Compound & Symmetry & Theory & Remark & ΔEf [eV atom⁻¹] \\
\hline
Ba2 Si1 Zn3 & P6̄m2, #187 & PET-OMAD-S (machine-learned potential) & - & -0.3 \\
Cl3 I3 La2 & P6̄, #174 & RPA@r2SCAN & doubtful: it includes the strain energy of another functional's geometry & -2.3 \\
Ir1 Pt4 & I4/m, #87 & DFT-PBEsol & - & 0.0 \\
Sc3InY2N6 & P3m1 & r2SCAN+SOC & - & -1.7 \\